DFT results

When the reaction [C4H9S]* + Y(MeCp)3 → MeCp* + [C4H9S]Y(MeCp)2 (Y(MeCp)3 = tris(methylcyclopentadienyl)yttrium) at a full inhibitor layer of butanethiol (bound by BuSH + OH* → C4H9S* + H2O; 3.3 per nm²) on amorphous HfO2 with 6.7 OH per nm² (1.19 nm² cell) is calculated with rev-vdW-DF2//r²SCAN+rVV10 (remark: not checked against measurements; one patch of a glass that a learned potential made), the overall reaction energy, separated reactants to separated products is 1.21 eV.